{"formula": "glassy 64.4ZnO–14.9Ga2O3–20.7SnO2 (mol%)", "xc": "r²SCAN with HSE06's shift", "remark": "a learned potential made the glass", "refractive index at 633 nm": 2.017}
{"formula": "glassy Ge43In12Se23Te22", "xc": "r²SCAN+rVV10", "remark": "a learned potential made the glass", "density [g/cm³]": 5.316, "Young's modulus [GPa]": 34.0, "mean coordination": 3.24, "mean bond length [Å]": 2.622, "formation energy [eV/atom]": -0.101}
{"formula": "glassy 75.4Al2O3–24.6ZrO2 (mol%)", "xc": "r2SCAN", "remark": "a learned potential made the glass", "static dielectric constant": 11.2}
{"formula": "glassy 48.9In2O3–47.3ZnO–3.8Ga2O3 (mol%)", "xc": "r2SCAN", "remark": "a learned potential made the glass", "static dielectric constant": 15.3}
{"formula": "amorphous Al75P25 oxide", "xc": "r²SCAN+rVV10", "remark": "a learned potential made the glass", "density [g/cm³]": 2.916, "Young's modulus [GPa]": 110, "mean coordination of the cations": 4.39, "mean bond length [Å]": 1.739, "formation energy [eV/atom]": -3.00}
{"formula": "amorphous Si61Ba39 oxynitride with 26% N", "xc": "r2SCAN", "remark": "a learned potential made the glass", "static dielectric constant": 10.8}
{"formula": "glassy 89.5ZrO2–10.5Y2O3 (mol%)", "xc": "r²SCAN with HSE06's shift", "remark": "a learned potential made the glass", "calculated Tauc gap [eV]": 5.16, "refractive index at 633 nm": 2.147}
{"formula": "glassy 19.2Al2O3–38.5SiO2–33.3MgO–9P2O5 (mol%)", "xc": "r2SCAN", "remark": "a learned potential made the glass", "static dielectric constant": 6.42}